compound & system & theory & remark & C$_{Q}$(⁶⁹Ga) [MHz] \\
\hline
gallium(III) nitride & Fe-Sc pair (Fe$_\text{Ga}$–Sc$_\text{Ga}$), charge 0, spin 5/2, about C1 symmetry, nucleus: Ga with 4 N at 1.94 to 1.95 Å, 3.21 Å from the atom with the most spin & DD-PBE0 on HSE06 geometries & the sign means little, as η is near 1 & -1.88 \\